The point defect Mo_{i} in silicon-I (charge +1, spin 1/2, about C3v symmetry, nucleus: Si with 4 Si at 2.35 to 2.36 Å, 4.5 Å from the atom with the most spin, mean of 6 alike) was studied in DD-PBE0 on HSE06 geometries (remark: sensitive to the k-mesh; the isotropic part lacks core polarization), where its isotropic ²⁹Si hyperfine coupling a equals 3.39 MHz and its axial ²⁹Si hyperfine coupling b (A∥ = a + 2b) equals 0.33 MHz.